Simulation summary

Compound, Space group, Method, V/N [Å³/atom]
Hg4Zn4TeSSe6, No. 6, HSE06, 26.5
Zn3Ta, No. 194, r2SCAN, 14.7